Hartree-Fock predicts that Pt2Sn2TiS10 [P3m1] has a computed minimum direct band gap of 7.336 eV.
HSE06+D3(BJ) gives ordered Hf0.5Ti0.5Se2 [C2] a computed minimum direct band gap of 0.597 eV.
HSE gives Cs2RbSbF6 [Fm-3m] a computed minimum direct band gap of 5.302 eV and a median energy of optical transitions of 13.73 eV.
TASK gives B7N4P3 [I-4m2] (+3% axial strain in the [100] direction) a computed minimum direct band gap of 0.931 eV.